Calculated properties

crystal; system; theory; remark; NQCC C_Q for Ga-71 [MHz]; asymmetry parameter η of the electric field gradient tensor
InGaZnO4 in the amorphous state; "Ga atom (bonded to 4 O; 2.77 Å from the defect) at an O vacancy (charge +2; the missing O was bonded to 1 In and 2 Ga; nearest metals In at 2.1 Å, Ga at 2.6 Å, Ga at 2.7 Å, Ga at 2.8 Å and Zn at 3.0 Å)"; r²SCAN; "such values missed their lab check; a learned potential made the glass; includes a lasting rearrangement of the glass"; 26.6; 0.24